Calculated properties

zincblende GaP, point defect C_i, net charge +1, 1 unpaired e⁻, 1E20 defects/cc, free-carrier scattering omitted by HSE06 (partly with r2SCAN force constants) + T-matrix and Boltzmann transport (remark: the same calculation in r2SCAN missed its lab check on dopants that give free carriers; the defect's scattering is probably a little low; leaves out scattering by the defect's spin or reorientation; from a small supercell, whose images affect the defect strongly) -> mean phonon-defect scattering rate from the force-constant change alone (0.5 THz) 0.038 ns⁻¹, mean phonon-defect scattering rate from the force-constant change alone (1 THz) 0.75 ns⁻¹, mean phonon-defect scattering rate from the force-constant change alone (1.5 THz) 5.9 ns⁻¹, mean phonon-defect scattering rate from the force-constant change alone (2 THz) 43 ns⁻¹, mean phonon-defect scattering rate from the force-constant change alone (3 THz) 62 ns⁻¹
Fe (bulk) in Im-3m, etch reaction Fe(s) + 2 HCl(g) + 2 CO(g) → FeCl2(CO)2(g) + H2(g) by RPBE//r2SCAN+rVV10 (remark: not checked against measurements) -> overall reaction energy per atom removed -0.90 eV
(0001) face of 4H-SiC with one hydrogen atom bonded to every surface silicon atom, etch step (*C)3Si• + CH3F(g) → (*C)3SiF + CH3(g) (the dangling bond taking F from CH3F), supercell cross-section 0.98 nm² by transition-state theory on HSE06-D3(BJ)//r2SCAN+rVV10 (remark: this method missed its lab check on barriers; a barrierless path may exist; on the hexagonally stacked one of this polytype's two terraces; semilocal DFT tends to lower or remove radicals' barriers) -> log10 of the rate of crossing the barrier in s⁻¹ (from the gas at 1 Torr, per free site, 25 °C) -6.6, log10 of the rate of crossing the barrier in s⁻¹ (from the gas at 1 Torr, per free site, 250 °C) -2.1, log10 of the rate of crossing the barrier in s⁻¹ (from the gas at 1 Torr, per free site, 600 °C) 0.5, log10 of the rate constant of crossing the barrier in s⁻¹ (from the adsorbed state, 25 °C) 0.5
reaction Ir(CH2CHCHCH2)(Cp)* → Ir(CH2CHCCH2)(Cp)* + H* on Ir(211) precovered with 7.7 O per nm², cell cross-section 1.82 nm^2 by RPBE//rev-vdW-DF2 (remark: the barrier may be too high, as the path starts above the reactants' lowest state; the clean surface was searched harder than the layer; it binds differently on the clean surface) -> energy of the transition state less that on the clean surface, both relative to the gas 3.51 eV
ordered Ga0.25Al0.75P in P-43m, point defect Ru_Al, ordered phase of the alloy by r²SCAN (remark: this charge state isn't settled) -> Bader charge of the Ru atom (defect charge -1) 0.18 e
amorphous In-Zn mixed oxide with a molar In-to-Zn ratio of 2:1, Zn atom (bonded to 5 O; 3.87 Å from the defect) at two interstitial H from a split H2 (charge 0; as one H on metal and a hydroxyl; the metals nearest to either H are Zn at 1.6 Å, Zn at 2.4 Å, In at 2.5 Å, Zn at 2.6 Å and In at 2.7 Å) by r²SCAN (remark: not checked against measurements; a learned potential made the glass; with the core hole its sign may differ) -> initial-state Zn 1s binding-energy shift (relative to its element's mean in the defect-free film) 0.10 eV, initial-state Zn 1s binding-energy shift (relative to the same atom without the defect) 0.01 eV
ZrN in Fm-3m, Ga dopant at an Zr lattice site, cation-plane coherent TB on (111), by PBEsol on r2SCAN geometries (remark: not checked against measurements) -> segregation energy (on the site nearest the fault plane, negative if bound) 0.899 eV, segregation energy (on the lowest site near the fault, negative if bound) -0.076 eV
ZnF2(110) with one added ZnF2 unit, ligand transfer F* + AlCl(CH3)2 → CH3* + AlFCl(CH3), which hands CH3 to the added Zn atom (originally bonded to 5 F), 1.65 nm² cell by transition-state theory on HSE06-D3(BJ)//r2SCAN+rVV10 (remark: r2SCAN+rVV10 missed its lab check on barriers; a higher saddle may lie on the way; a surface atom is also pulled from its site; the products lie above the transition state) -> log10 of the rate constant of crossing the barrier in s⁻¹ (from the adsorbed state, 150 °C) 8.2, log10 of the rate constant of crossing the barrier in s⁻¹ (from the adsorbed state, 250 °C) 9.1, log10 of the rate constant of crossing the barrier in s⁻¹ (from the adsorbed state, 350 °C) 9.7
interstitial N atom in the vicinity of the SiO2/Si3N4 interface, interface 2, 1.1 Å into a-SiO2, charge +1: bonded to 1 N + 1 Si, charge -3: bonded to 3 Si by TASK (remark: one site in one model; a metastable level in HSE06; includes a wider rearrangement of the stack; the defect moves or rebonds away from this site; not converged with the cell's size; the same calculation in HSE06 missed its lab check) -> transition level above valence band of amorphous Si3N4 (-1/-2) 2.44 eV
amorphous HfO2 with 6.7 F atoms/nm², surface Hf atom (bonded to 6 O, and to Cl of the adsorbate; 3.9 Å below the adsorbate-free surface's top heavy atom) beside intact adsorbed TiCl4, coverage 0.84 × 10¹⁴ cm⁻² by r2SCAN ΔSCF on r2SCAN+rVV10 geometries (remark: its lab check passed, but had no case like this; one small patch, and a learned potential made the glass; the surface is metastable, as it has a lower form; a bond of the surface opens; less sure for a transition metal in a compound) -> core-level Hf 4f7/2 binding-energy shift (relative to the substrate's own line) 0.54 eV, initial-state part of the Hf 4f7/2 shift (relative to the substrate's own line) 0.64 eV, final-state (screening) part of the Hf 4f7/2 shift (relative to the substrate's own line) -0.10 eV
gas-phase ligand exchange VOCl3 + Al(N(CH3)2)3 → VO(N(CH3)2)Cl2 + Al(N(CH3)2)2Cl by r2SCAN-D4//ωB97X-D3(BJ) (remark: not checked against measurements) -> reaction enthalpy at 298 K -100.0 kJ/mol
ordered Hf0.5Zr0.5O2 in Pc, C_O–Sr_Hf complex, polar orthorhombic phase, Hf and Zr in alternate (001) planes, charge -2, on the O site with 2 Hf at 2.12 to 2.24 Å and 2 Zr at 2.15 to 2.26 Å, atom: Hf with 6 O at 2.03 to 2.27 Å and 1 C at 2.11 Å, 2.1 Å from the defect by r2SCAN ΔSCF (remark: such values missed their lab check, which had only other elements; the frozen core may make Hf's shifts 10 to 20% too large) -> core-level Hf 4f binding-energy shift (relative to the perfect crystal) -1.21 eV, initial-state part of the Hf 4f shift (relative to the perfect crystal) -0.96 eV, final-state (screening) part of the Hf 4f shift (relative to the perfect crystal) -0.25 eV